DFT results

Q: What does BLYP give for KBiSe<sub>2</sub> (11-20) in R3m, no. 160 (t<sub>film</sub> = 8.4 Å)?
A: The electron affinity is 2.43 eV.

Task: estimate the N12-SX result for In<sub>2</sub>AlAs<sub>3</sub> in Cmc2<sub>1</sub>, no. 36.
Answer: calculated band gap 1.27 eV

Task: estimate the HSE06 hybrid DFT result for Zr6NO in P-31c.
Answer: density of states within about 0.4 eV of the Fermi level 0.440 states/eV per atom

Task: estimate the DFT (PBEsol) result for FePt<sub>3</sub>Cu<sub>4</sub> in P-1, no. 2.
Answer: density of states within about 0.4 eV of the Fermi level 0.595 states/eV per atom, spin polarisation near the Fermi level -35.83 % and largest spin moment on one atom 2.869 μB

Task: estimate the r2SCAN meta-GGA result for the (11-20) surface of KNCO in R3m (6.2 Å film).
Answer: electron affinity 0.86 eV

Task: estimate the HSE06 hybrid DFT result for the (110) surface of ScNi2Al in Fm-3m (6.3 Å film) (remark: doubtful: it includes the strain energy of another functional's geometry).
Answer: surface energy 1.56 J/m2

Task: estimate the HSE06 hybrid DFT result for PdAu<sub>3</sub>Cu<sub>3</sub>Sn<sub>5</sub> in Cm, no. 8.
Answer: density of states within about 0.4 eV of the Fermi level 0.311 states/eV per atom

Q: What does HSE03 give for platinum-site iron (12-fold site) in TiPt<sub>2</sub>CuAl<sub>2</sub> in P2/m, no. 10 (1 in every 12 substituted)?
A: The density of states within about 0.4 eV of the Fermi level is 0.310 states/eV per atom, the spin polarisation near the Fermi level is -5.15 % and the largest spin moment on one atom is 3.338 μB.